Computed values

* hydroxylated m-ZrO2(-111) at a bridging OH coverage of 4.5 nm⁻², surface Zr atom (bonded to 6 O, and to F of the adsorbate; 1.2 Å below the adsorbate-free surface's top heavy atom) beside reacted CF2 (split into CHFO (with OH from the slab, on Zr) and F (on Zr)), adsorbate coverage of 0.75 per nm²: r2SCAN ΔSCF on r2SCAN+rVV10 geometries (remark: its lab check passed, but had no case like this; other products may be lower; less sure for a transition metal in a compound) core-level Zr 3d5/2 binding-energy shift (relative to the substrate's own line) 0.27 eV, initial-state part of the Zr 3d5/2 shift (relative to the substrate's own line) 0.05 eV, final-state (screening) part of the Zr 3d5/2 shift (relative to the substrate's own line) 0.22 eV